Computed values

Q: What does HSE06 give for near-interface N_O with added F in a-SiO2/a-InGaZnO4 (model 2) (a-InGaZnO4 side of interface 1, d = 1.5 Å) (remark: one site in one model; a metastable level; includes a wider rearrangement of the stack; this method missed its lab check)?
A: The transition level above valence band of amorphous InGaZnO4 (+1/0) is 1.27 eV.

Q: What does HSE06 give for an O vacancy with added 2 Cl near the interface of amorphous Al2O3 on amorphous InGaZnO4 (0.6 Å into the amorphous Al2O3 from interface 1) (remark: one site in one model; the glass itself may hold the carrier; this method missed its lab check)?
A: The transition level above valence band of amorphous InGaZnO4 (+2/0) is 0.95 eV.